First-principles data

- HfPbGeSiO8 (P-1): r2SCAN mean distance from Pb to its 6 nearest neighbours 2.149 Å
- Tl2SrPbI6 (C2/m): r2SCAN mean distance from Pb to its 6 nearest neighbours 3.248 Å, mean distance from Sr to its 6 nearest neighbours 3.278 Å